DFT results

| compound | space group | functional | result |
|---|---|---|---|
| MoAlO4 | Cmmm, #65 | r²SCAN+U | mean atoms-in-molecules (AIM) basin volume for Al 3.3 Å^3; mean atoms-in-molecules (AIM) basin volume for Mo 9.1 Å^3; mean atoms-in-molecules (AIM) basin volume for O 11.9 Å^3 |
| alpha-BiBr | - | r²SCAN+rVV10 | mean atoms-in-molecules (AIM) basin volume for Bi 32.9 Å^3; mean atoms-in-molecules (AIM) basin volume for Br 36.4 Å^3 |